Calculated properties

crystal & system & theory & remark & log₁₀ of the net reaction rate per surface site (s⁻¹) at 150 °C, side reactions ignored & log₁₀ of the net reaction rate per surface site (s⁻¹) at 250 °C, side reactions ignored & log₁₀ of the net reaction rate per surface site (s⁻¹) at 350 °C, side reactions ignored \\
\hline
bare Ru(0001) slab & reaction Ru(EtCp)2 → C14H17Ru* + H* (by C-H scission; Ru(EtCp)2 = bis(ethylcyclopentadienyl)ruthenium) at a full inhibitor layer of iodoethane (bound by EtI → C2H4* + I* + ½ H2; 2.5 per nm²), less one molecule per cell,, 1.57 nm² cell, gas at 10 Pa & transition-state theory on optB88-vdW//r2SCAN+rVV10 & not checked against measurements; assumes that the H is carried off; with estimated vibrations & 4.2 & 4.1 & 4.1 \\